DFT results

Q: What does DFT-PBEsol give for nickel at the coincidence-lattice interface of copper (111) with the tantalum-terminated (0001) face of WC-type TaN (interfacial solute density of one atom per 0.66 nm², 4:3 surface cells in coincidence at 30°, TaN side strained by -0.6% and -0.6%) (remark: the same calculation in r2SCAN missed its lab check; an idealized interface, with no sites tried inside the TaN; the conductor would break within itself first)?
A: The Rice-Wang change in the work of separation per solute atom (negative if embrittling) (solute on the Cu fracture surface) is 0.33 eV.

Task: estimate the ωB97M-V/SMD//B3LYP-D4 with 12 explicit outer waters result for the aqueous equilibrium [GaCl4]⁻ + Cl⁻ ⇌ [GaCl5]²⁻ (remark: this method missed its lab check; the method's mean absolute error on like measurements is 1.8 log units; a species often fell apart among outer waters).
Answer: log10 of the binding constant at 25 °C -5.4 and standard Gibbs energy of reaction at 25 °C 30.6 kJ/mol

Q: What does PBEsol (partly with r²SCAN force constants) + T-matrix and Boltzmann transport give for Mg on Be's site in wurtzite BeO (P63mc) (charge -2, no free-carrier scattering, 1e20 defects/cm³) (remark: the same calculation in r2SCAN missed its lab check on dopants that give free carriers; the defect's scattering is probably a little low)?
A: The lattice thermal conductivity at 300 K (perpendicular to c) is 91.6 W/(m K) and the lattice thermal conductivity at 300 K (along c) is 109 W/(m K).

Q: What does DFT-PBEsol give for chemical (antisite) disorder in ZrSi2 (No. 63) (S_LRO = 0.89, versus 1 for the ordered crystal and 0 for random site occupancy)?
A: The shortest distance from Zr to the nearest Zr is 2.77 Å, the shortest distance from Zr to the nearest Si is 2.53 Å and the shortest distance from Si to the nearest Si is 2.31 Å.

Task: estimate the ωB97M-V//r²SCAN+rVV10 with a CCSD(T) cluster correction result for the reaction O-H* + SiH3(NSi2H6) → O-SiH3* + disilazane (first ligand exchange) on α-cristobalite SiO2(101) with 4.9 single silanols per nm² (1.63 nm² cell) (remark: r2SCAN+rVV10 missed its lab check on barriers).
Answer: activation barrier (from the adsorbed state) 0.86 eV, transition-state energy (relative to the separated reactants) 0.34 eV, reverse barrier (from the adsorbed products) 1.31 eV and overall barrier (largest rise from any state to a later one, desorption included) 0.86 eV

Task: estimate the transition-state theory on r²SCAN+rVV10 result for the reaction Si-O + NH3 → Si-NH2 + H-O of one molecule with one Si-O bond in porous methylated silica glass (SiCOH) containing two CH3 groups per three Si (modeled by Si27C18O45H54) (attack on Si bonded to 3 O and 1 C, cleaving one 1.64 Å bond to O that bridges 2 Si at 131°, site chosen for low TS energy) (remark: not checked against measurements; the glass is a bond-switching model; may be several orders of magnitude too high; no tunnelling or back reaction).
Answer: log10 of the rate constant in s⁻¹ (once the molecule is beside the bond, 25 °C) -11.3 and log10 of the rate per bond in s⁻¹ (in equilibrium with the gas at 1 bar, 25 °C) -12.8

Q: What does harmonic transition-state theory on rev-vdW-DF2 give for COOH* dissociation to CO2* and H* on Mo/Si-terminated t-MoSi2(110) (remark: this method missed its lab check on barriers)?
A: The log10 of the forward rate constant in s⁻¹ (200 °C) is 6.3, the log10 of the forward rate constant in s⁻¹ (300 °C) is 7.6, the log10 of the forward rate constant in s⁻¹ (400 °C) is 8.5 and the log10 of the backward rate constant in s⁻¹ (300 °C, per site at unit coverages) is 3.3.

Task: estimate the ωB97M-V//ωB97X-D3(BJ) result for gaseous SnCl2(NH3) (name: amminedichlorotin) (remark: not checked against measurements).
Answer: vertical ionization energy 9.20 eV, adiabatic ionization energy 8.75 eV, adiabatic electron affinity (the anion is in loosely held pieces) 0.95 eV and anion vertical detachment energy (the anion is in loosely held pieces) 1.98 eV

Q: What does transition-state theory on ωB97M-V//r²SCAN+rVV10 give for the reaction O-H* + HfCpCl3 → O-Hf(C5H5)Cl2* + HCl (HfCpCl3 = trichloro(cyclopentadienyl)hafnium) on amorphous Ta2O5 with 4.7 OH per nm² (1.27 nm² cell, gas at 10 Pa) (remark: not checked against measurements; one patch of a glass that a learned potential made; other bonds change too; the slab has a lower form; with estimated vibrations)?
A: The Arrhenius activation energy of desorption of the gaseous product (250 °C) is 0.50 eV and the log10 of the rate constant of desorption of the gaseous product in s⁻¹ (250 °C) is 11.3.

Task: estimate the ωB97M-V//ωB97X-D3(BJ) result for gaseous Se(NMe2)(OH) (name: (dimethylamido)(hydroxo)selenium).
Answer: Se 4p share of the extra electron's orbital in the relaxed anion 53 %, N 2p share of the extra electron's orbital in the relaxed anion 20 %, O 2p share of the extra electron's orbital in the relaxed anion 17 %, H 1s share of the extra electron's orbital in the relaxed anion 4 % and root-mean-square radius of the extra electron's orbital in the relaxed anion 1.9 Å

Task: estimate the HSE06 on r²SCAN geometries result for an O atom (bonded to 3 In; 3.10 Å from the defect) at an O vacancy (charge +2; the missing O was bonded to 4 In; nearest metals In at 2.1 Å, In at 2.2 Å, In at 2.3 Å, In at 2.7 Å and In at 3.5 Å) in non-crystalline In2O3 (remark: such values missed their lab check; a learned potential made the glass; the structure isn't a minimum in HSE06; includes a lasting rearrangement of the glass).
Answer: quadrupole coupling C_Q of ¹⁷O 5.20 MHz

Task: estimate the r²SCAN+rVV10 result for GaN in the NaCl (B1) structure containing 16.7% magnesium and 8.33% niobium on the metal sites (zero external stress, random alloy modelled by one Ga36Mg8Nb4N48 SQS) (remark: not checked against measurements).
Answer: lattice constant a 4.259 Å